DFT results

cation–anion co-doped tetragonal ZrO2 (P42/nmc) with V on 12.5% of cation sites and N on 6.25% of anion sites, zero external stress, random alloy modelled by one Zr28V4O60N4 SQS
functional: r2SCAN+rVV10
remark: the tetragonal cell is distorted, and is tetragonal only on average
mean Born effective charge of V: 5.01 e
mean Born effective charge of Zr: 5.52 e
mean Born effective charge of O: -2.74 e
mean Born effective charge of N: -2.62 e

Hf0.5Zr0.5O2:(V,N) in the polar Pca2₁ phase, 6.25% cation-site V and 3.12% anion-site N, zero external stress, random alloy modelled by one Hf15Zr15V2O62N2 SQS
functional: r2SCAN+rVV10
mean Born effective charge of V: 4.71 e
mean Born effective charge of Hf: 5.29 e
mean Born effective charge of Zr: 5.36 e
mean Born effective charge of O: -2.66 e
mean Born effective charge of N: -2.28 e